Computed values

PBEsol ΔSCF on r²SCAN+rVV10 geometries predicts that a C atom (bonded to 3 H and C) of intact adsorbed EtOH on bare (1-102) surface of α-Al2O3 (surface coverage 0.82 nm⁻²) (remark: not checked against measurements) has a core-level C 1s binding-energy shift relative to C bonded to 3 H and C in gaseous EtOH of -0.26 eV.